First-principles data

r2SCAN meta-GGA predicts that monoclinic C3Hf8N2 in C2/m, monoclinic has a N(E_F) of 0.37 per eV per atom.

r2SCAN meta-GGA predicts that monoclinic CuSe2Y3 in C2/m, monoclinic has a N(E_F) of 0.61 per eV per atom.

r2SCAN meta-GGA gives tetragonal Ge3MoNb4 in I4/mcm, tetragonal a N(E_F) of 0.60 per eV per atom.

r2SCAN meta-GGA gives orthorhombic BaHg4K in Imm2, orthorhombic a N(E_F) of 0.66 per eV per atom.

r²SCAN+rVV10 predicts that tetragonal Ag2AlMnTe4 in I-4, tetragonal has a N(E_F) of 0.39 per eV per atom.

r2SCAN meta-GGA gives trigonal C2Sb2Ti3V in P3m1, trigonal a N(E_F) of 0.43 per eV per atom.

r2SCAN meta-GGA gives tetragonal Ca8La in I4/mmm, tetragonal a N(E_F) of 0.88 per eV per atom.

r2SCAN meta-GGA predicts that Fe5Sn in C2/m has a N(E_F) of 0.47 per eV per atom.

r2SCAN meta-GGA gives tetragonal Mn5ScV4 in P4/mmm, tetragonal a N(E_F) of 0.77 per eV per atom.

r²SCAN+rVV10 gives tetragonal AuS2Tl in P4/mbm, tetragonal a N(E_F) of 0.035 per eV per atom.

r2SCAN meta-GGA predicts that hexagonal Ga2Sc in P6/mmm, hexagonal has a N(E_F) of 0.37 per eV per atom.

r2SCAN meta-GGA gives Pd2AuAs in Cmcm a N(E_F) of 0.27 per eV per atom.

r2SCAN meta-GGA gives cubic Pt3Tm in Pm-3m, cubic a N(E_F) of 0.72 per eV per atom.

r2SCAN meta-GGA gives orthorhombic Nb3Ta2Ti3 in Immm, orthorhombic a N(E_F) of 1.40 per eV per atom.

r2SCAN meta-GGA predicts that Hf2Zr6Co3Au in C222 has a N(E_F) of 1.03 per eV per atom.

r2SCAN meta-GGA gives orthorhombic La3O7Te in Cmcm, orthorhombic a N(E_F) of 0.11 per eV per atom.

r2SCAN meta-GGA predicts that Y2CuAg3 in P4mm has a N(E_F) of 0.38 per eV per atom.

r2SCAN meta-GGA predicts that monoclinic MgSe4Ti2 in C2/m, monoclinic has a N(E_F) of 0.24 per eV per atom.

r2SCAN meta-GGA gives orthorhombic Ga3Rh5 in Cmmm, orthorhombic a N(E_F) of 0.55 per eV per atom.

r2SCAN meta-GGA gives Pd4PtAu5 in P-1 a N(E_F) of 0.61 per eV per atom.

r2SCAN meta-GGA predicts that monoclinic Hf6Ni2S in C2/m, monoclinic has a N(E_F) of 0.75 per eV per atom.

r2SCAN meta-GGA predicts that tetragonal Ag3Pd in I4/mmm, tetragonal has a N(E_F) of 0.26 per eV per atom.

r2SCAN meta-GGA gives rhombohedral CNbTi2 in R-3m, rhombohedral a N(E_F) of 1.02 per eV per atom.

r²SCAN+U gives tetragonal LaMnO4Sr in I4mm, tetragonal a N(E_F) of 0.14 per eV per atom.